Computed values

With RPBE ΔSCF on r2SCAN+rVV10 geometries, we obtain for a surface Mo atom (bonded to O and 10 Mo, and to C of the adsorbate; 0.9 Å below the adsorbate-free surface's top heavy atom) beside intact adsorbed AlMe3 on Mo(110) surface with a 1/2 ML (2×1) oxygen overlayer in threefold sites (adsorbed at an areal density of 0.89/nm²) (remark: its lab check passed, but had no case like this; at best metastable, as a reacted form is lower) a core-level Mo 3d5/2 binding energy (from the Fermi level, calibrated to one measured line) of 228.12 eV and a core-level Mo 3d5/2 binding-energy shift (relative to the substrate's own line) of 0.22 eV.